DFT (PBEsol) gives interstitial N at the coincidence interface of NiAl(110) with bcc Ta(110) (one solute atom per 0.70 nm², matched at 2:3 surface cells, rotated by 0°, Ta strained by 0.1% and 0.1%) (remark: the same calculation in r2SCAN missed its lab check; an idealized interface, with no sites tried inside the Ta; the conductor would break within itself first) a Rice-Wang change in cleavage work per impurity atom (negative when embrittling), impurity left on the NiAl side of the cleaved interface of 2.28 eV. scalar-relativistic r2SCAN predicts that a pair of neutral Ar and K atoms in vacuum (lowest electronic state found, relative to the separate atoms) (remark: not checked against measurements) has an interaction energy at a separation of 0.45 Å of 1071.3 eV, an interaction energy at a separation of 0.5 Å of 812.2 eV, an interaction energy at a separation of 0.6 Å of 500.8 eV, an interaction energy at a separation of 0.7 Å of 330.7 eV, an interaction energy at a separation of 0.8 Å of 218.2 eV and an interaction energy at a separation of 0.9 Å of 142.4 eV. PBEsol on r2SCAN geometries gives Ir_i in CDO (SiCOH), CH3/Si = 2/3 (charge 0, mean over cells) (remark: not checked against measurements; the glass is a bond-switching model; a saddle is unconfirmed; a lower path may be missing) a barrier for 10 Å migration out of its deepest site of 2.40 eV. DFT (PBEsol) gives interstitial N at the coincidence interface of tetragonal MoSi2(110) with bcc Ta(110) (one solute atom per 1.06 nm², matched at 3:7 surface cells, rotated by 24.7°, Ta strained by 1.4% and -3.1%) (remark: the same calculation in r2SCAN missed its lab check; an idealized interface, with no sites tried inside the Ta; the conductor would break within itself first) an effect of solute on work of separation, per solute atom, Rice-Wang (positive = cohesion-enhancing, negative = embrittling), Ta-side fracture surface carrying the solute of -0.83 eV. r2SCAN+rVV10 gives a free-standing (001) slab of polar orthorhombic (Pca21) HfO2 with 4 cation layers (polar axis c, with 2 H2O taken up on each face per 26 Å² cell) (remark: this method missed its lab check; includes the effect of the field from its faces' net charge; it may have no barrier to the lower form; rough, as the bare film leaves this phase; only metastable) an average adsorption energy E_ads per H2O molecule, referenced to the clean slab (negative if favourable) of -1.543 eV. ωB97X-D3(BJ) gives gaseous Te(SH) (name: (sulfanyl)tellurium) a Hirshfeld charge q(Te) of 0.01 e, a sum of Hirshfeld atomic charges over the SH fragment of -0.01 e, a Hirshfeld spin population ρ_spin(Te) of 0.82 and a Hirshfeld spin population on the sulfanyl ligand of 0.18. r2SCAN ΔSCF on HSE06 geometries predicts that a Si atom (bonded to 3 O at 1.65 Å; 1.3 Å from the defect's centre; 0.8 Å into the amorphous SiO2 from the interface) at an O vacancy (charge 0; 0.4 Å into the amorphous Si3N4 from the interface) in a stack of SiO2 over Si3N4 (remark: atoms' shifts narrowly missed their lab check; one small model of the interface; the frozen core made Si's shifts 12% too large in test molecules) has a defect-induced shift in the Si 2p binding energy of the same atom of -0.81 eV. a mean-field microkinetic model on RPBE//rev-vdW-DF2 (worse than guessing on published processes) gives RuSi thermal ALD ([RuCl2(CO)3]2/purge/SiH2I2/purge) on RuSi(110) (CsCl-type, Ru/Si-terminated) (doses: 10 Pa for 2 s then 100 Pa for 10 s, with 5 s purges) (remark: this model missed its lab check; growth from the precursor alone may be false; the model has no sink for the precursor's carbon, so any that stays limits growth; some by-products' volatility is assumed; self-limited growth, off the film's composition; the amount may depend on the film's assumed reach) a net Ru growth per cycle at 200 °C of 12 atoms/nm², a net Si growth per cycle at 200 °C of 18 atoms/nm², a net Ru growth per cycle at 300 °C of 14 atoms/nm² and a net Si growth per cycle at 300 °C of 22 atoms/nm².